Computed values

Formula	Space group	System	Theory	Result
Cd3PBrI2	Pm, monoclinic	-	HISS+SOC	calculated Eg^dir 2.510 eV
Ni2Te	Cmcm, orthorhombic	(010)-plane biaxial strain: +1.5%, cell clamped out of plane	rVV10	lowest optical-branch frequency at the BZ center (negative for an imaginary mode) 70.58 cm^-1
K4H3Br	Pmmm, orthorhombic	-	hybrid DFT (HSE06)	calculated band-gap energy 4.5 eV
magnesium telluride	P-3m1, trigonal	-	r²SCAN+D3(BJ)	lowest optical-branch frequency at the BZ center (negative for an imaginary mode) 61.75 cm^-1; direction-averaged lattice contribution to the thermal conductivity at 300 K 5.848 W/m·K; κ_lat ⊥ c at 300 K 8.142 W/m·K; lattice thermal conductivity parallel to c (300 K) 1.261 W/m·K; average lattice thermal conductivity of the isotopically pure crystal at 300 K 5.975 W/m·K